First-principles data

- Be27PoS26 in R3m, (10-14) surface: r²SCAN surface energy 0.69 J/m²
- Hf3Zn3N in Fd-3m, (100) surface: r²SCAN surface energy 2.11 J/m²
- ordered K₀.₂₅Na₀.₇₅ (202̄1) surface in P6₃/mmc, hexagonal: r²SCAN surface energy 0.18 J/m²
- Sr₂InAlO₅ (011) surface in Ima2, orthorhombic: r²SCAN (remark: may be polar) surface energy 1.40 J/m²
- YbIr₂Ge₂ (001) surface in P4/nmm, tetragonal: r²SCAN surface energy 1.40 J/m²
- Lu₁₂Zr₁₁PO₄₁N (110) surface in Cm, monoclinic: r²SCAN surface energy 1.28 J/m²
- neodymium orthoborate (011) surface in Pnma, orthorhombic: r²SCAN surface energy 0.92 J/m²
- Zr₂Co₅AlB₂ (101) surface in P4/mbm, tetragonal: r²SCAN surface energy 2.71 J/m²
- Hf3Pt2CuInSn2 in Imm2, (132) surface: r²SCAN (remark: may be polar) surface energy 1.94 J/m²
- Hf₆C₅As₂ (0001) surface in R3̄m, rhombohedral: r2SCAN+rVV10 surface energy 0.20 J/m²
- Ta10Ge6Si in P-31m, (0001) surface: r²SCAN surface energy 1.90 J/m²
- Cu3ScO6 in Cmmm, (241) surface: r2SCAN+U+rVV10 surface energy 1.25 J/m²
- YRhO₃ (111) surface in Pnma, orthorhombic: r²SCAN (remark: may be polar) surface energy 2.01 J/m²
- YAl₃Te₆ (101̄0) surface in P3̄1c, trigonal: r2SCAN+rVV10 surface energy 0.40 J/m²
- Zn₂BeS₃ (331̄) surface in Cc, monoclinic: r2SCAN+rVV10 surface energy 0.74 J/m²
- Ni3PtN in Pm-3m, (111) surface, no spin: PBEsol surface energy 2.01 J/m²
- Be3Al2C3 in Cm, (010) surface: r²SCAN surface energy 1.87 J/m²
- MgVP₄O₁₂ (112̄) surface in C2/c, monoclinic: r2SCAN+U (remark: may be polar) surface energy 0.95 J/m²
- KTiO₂(OH)·H₂O (210) surface in P1, triclinic: r²SCAN surface energy 0.26 J/m²
- La₃₁YCTe₂₃ (101) surface in P1, triclinic: r2SCAN+rVV10 surface energy 0.97 J/m²
- ZnBe₃Te₄ (010) surface in Pmn2₁, orthorhombic: r²SCAN surface energy 0.37 J/m²
- iron(II) oxide (121) surface in P1̄, triclinic: r2SCAN+U+rVV10 surface energy 1.01 J/m²
- Ca₈O₇(O₂) in Immm, orthorhombic, (110) facet: r2SCAN+rVV10 surface energy 0.74 J/m²
- Sr₄AcAsSe₄ (001) surface in I4/mmm, tetragonal: r2SCAN+rVV10 surface energy 0.52 J/m²
- Zr₁₅Ag₂Hg₂Sb (112̄0) surface in R3̄c, rhombohedral: r2SCAN+rVV10 surface energy 2.07 J/m²
- Li₂Rh₂ZnAl₂Si (100) surface in P4̄m2, tetragonal: r²SCAN surface energy 1.29 J/m²
- Mg₆Cd₂Ti₄O₇ (0001) surface in P3̄m1, trigonal: r²SCAN surface energy 0.92 J/m²
- Zr11N12 in R-3m, (0001) surface: r²SCAN surface energy 0.31 J/m²
- Li₂Ta₅Os₃Ir₃Al₂Sn₃ (110) surface in C2, monoclinic: r²SCAN (remark: may be polar) surface energy 2.13 J/m²
- Zn₂₆SnTe₂₇ (011̄1) surface in P3m1, trigonal: r2SCAN+rVV10 (remark: may be polar) surface energy 0.50 J/m²
- Ta2FeRu3Al2 in P-4m2, (113) surface, no spin: r²SCAN surface energy 3.23 J/m²
- TlDyTe₂ (101̄7) surface in R3̄m, rhombohedral: r2SCAN+rVV10 surface energy 0.43 J/m²